DFT results

* V₂WTi (Fm3̄m, No. 225), P = 3 GPa: DFT (PBEsol) cell volume per atom 14.1 Å³/atom